With PBE, we obtain for Pb4Sn2S4TeSe in Amm2, orthorhombic (+1% biaxial strain in the (001) plane) a longest Se bond length in the first coordination shell of 3.121 Å and a lattice strain perpendicular to the (001) planes of -1.255 %.
Calculations on Ge4SSe2Te in Cm, monoclinic with PET-OMat-S (machine-learned potential) (remark: without LO-TO splitting) yield a highest-frequency Γ mode without LO–TO splitting of 226 1/cm.
With PBE, we obtain for Mo (molybdenum) in P6_3/mmc, hexagonal (remark: doubtful) a mean carrier speed at the Fermi energy of 5.028 10⁵ m/s.
With PBEsol, we obtain for willemite-II Si3N4 in I-43d (+2.4% biaxial strain in the (111) plane) an a-axis lattice constant of 6.540 Å, a ρ_calc of 3.334 g/cm³, a mean NN distance of 1.761 Å, a minimum distance from N to its nearest neighbors of 1.758 Å, a longest N bond length in the first coordination shell of 1.781 Å and a lattice strain perpendicular to the (111) planes of -0.988 %. As measured, unstrained Si3N4 (β, P63/m) has a density of 3200 kg/m³.
Calculations on HfMo3N4 in P2/m, monoclinic (+6.75% shear strain between [001] and [010]) with MS2 yield a DOS near EF (about ±0.2 eV) of 0.415 states/eV per atom.
With PBEsol, we obtain for BaH2 in Fm-3m a ΔEf of -0.48 eV atom⁻¹. As measured, BaH2 (Pnma) has a formation enthalpy of -178.7 kJ/mol (single crystal, 298 K).
Calculations on V5O12 in C2, monoclinic with r²SCAN yield a maximum site-projected spin moment of 0.731 Bohr magnetons.
Calculations on SrPbTi2O6 in P4/mmm, tetragonal (-0.5% biaxial strain in the (001) plane) with r²SCAN yield a total energy per atom referenced to zero strain of 0.814 meV atom⁻¹ and an average in-plane stress (tensile positive) of -1.887 GPa.
Calculations on cubic dititanium carbide (+1% biaxial strain in the (001) plane, other dimensions held) with GFN1-xTB (tight binding) yield a total energy per atom referenced to zero strain of 4.379 meV atom⁻¹ and an average in-plane stress (tensile positive) of 4.364 GPa.
With PBE, we obtain for PbZnSSe in Pmm2 a ΔEf of -0.46 eV atom⁻¹.
With optB88-vdW, we obtain for AlIn3P4 in P-43m, cubic (+2% uniaxial strain along [110], other dimensions held) an average electron effective mass of 0.09 mₑ.
Calculations on KCoNiIn9 in P-6m2, hexagonal (+2.4% biaxial strain in the (10-10) plane, other dimensions held) with PBEsol (remark: doubtful: the k-mesh, or the interpolation on it, may be too coarse) yield a DOS near EF (about ±0.4 eV) of 0.361 states/eV per atom.